According to DFT (r2SCAN), K2CaSn2S4 [No. 12] has a speed of sound (shear waves, polycrystal) of 1.971 km s⁻¹ and a Debye temperature from elastic constants of 207.7 K.
At the DFT-PBEsol level, Fe2Zn2Ge [No. 164] shows a speed of sound (shear waves, polycrystal) of 2.522 km s⁻¹ and a Debye temperature from elastic constants of 349.1 K.
At the DFT (r2SCAN) level, Mg3RuNi2In3 [P-62m] shows an E_f of -0.04 eV atom⁻¹.
At the DFT (r2SCAN) level, Hf3Nb5Ru4 [No. 139] shows a frequency of the lowest Γ-point optical mode (negative values denote imaginary frequencies) of 78.14 cm^-1.
According to hybrid DFT (HSE06), TiCrIr6 [No. 123] has an E_f of -0.49 eV atom⁻¹.
According to DFT (r2SCAN), Zn4Te3O [No. 215] has an E_f of -0.62 eV atom⁻¹.
According to PET-OMat-S+D3(BJ) (machine-learned potential), CdHgZn2Te4 [No. 111] has a frequency of the lowest Γ-point optical mode (negative values denote imaginary frequencies) of 21.10 cm^-1, a mean phonon thermal conductivity κph at a temperature of 300 K of 2.051 W/mK, an in-plane (⊥ c) lattice thermal conductivity at 300 K of 2.146 W/mK, a phonon thermal conductivity along the c-axis at 300 K of 1.861 W/mK and an isotropic average of the lattice thermal conductivity tensor at 300 K in the absence of isotopic disorder of 2.072 W/mK.
According to hybrid DFT (HSE06), ScIr2NiB [No. 123] has a calculated VBM–CBM gap of 0.00 eV.
At the RPA@r2SCAN level, spinel zinc gallate shows an E_f of -2.08 eV atom⁻¹.
At the G0W0+BSE level, K3NaW2O8 [No. 164] shows an Eb (lowest direct exciton) of 2.563 eV, an E_opt (first bright exciton) of 4.902 eV and a refractive index at 589 nm including excitonic effects of 1.695.
According to DFT-PBEsol, Nb4CN3 [No. 10] (remark: without LO-TO splitting) has a highest Γ-point phonon frequency of 731 cm^-1.
At the DFT-PBEsol level, RaCaSeTe [R3m] shows a highest zone-center phonon frequency of the computed cell of 188.2 cm^-1.